Calculated properties

I6 Sn1 Th1 [P-31c] | r²SCAN+rVV10 and r²SCAN | strongest IR peak position 78 cm-1 | IIR of the strongest band 732 km/mol | total IR intensity 1658 km/mol | highest infrared-active longitudinal optical mode frequency 161 cm-1
cubic ZrV2O7 [Pa-3] | r2SCAN meta-GGA | strongest IR peak position 793 cm-1 | IIR of the strongest band 10957 km/mol | total IR intensity 20273 km/mol | highest infrared-active longitudinal optical mode frequency 1027 cm-1
Fe1 O4 V1 Zn1 [C2/m] | r²SCAN+U and HSE06 | strongest IR peak position 412 cm-1 | IIR of the strongest band 1016 km/mol | total IR intensity 5401 km/mol | highest infrared-active longitudinal optical mode frequency 677 cm-1
InS [R3m] | r2SCAN meta-GGA | strongest IR peak position 127 cm-1 | IIR of the strongest band 486 km/mol | total IR intensity 1199 km/mol | highest infrared-active longitudinal optical mode frequency 283 cm-1